At the PBEsol ΔSCF on r2SCAN+rVV10 geometries level, a surface Hf atom (bonded to 6 O, and to N of the adsorbate; 0.8 Å below the adsorbate-free surface's top heavy atom; one of 2 alike) beside intact adsorbed Zr(NMe2)4 on bare monoclinic HfO2(-111) (coverage 0.76 per nm²) (remark: its lab check passed, but had no case like this; less sure for a transition metal in a compound) shows a core-level Hf 4f7/2 binding-energy shift (relative to the substrate's own line) of -0.22 eV.

According to HSE06 ΔSCF on r2SCAN+rVV10 geometries, a Hf atom (in Cl3Hf; bonded to 3 Cl, and to 3 O of the surface) of reacted HfCl4 (split into Cl3Hf (on In and O) and Cl (on In)) on bare bixbyite In2O3(111) (coverage 0.56 per nm²) (remark: not checked against measurements; other products may be lower; less sure for a transition metal in a compound) has a core-level Hf 4f7/2 binding-energy shift (relative to Hf bonded to 4 Cl in gaseous HfCl4) of -2.13 eV.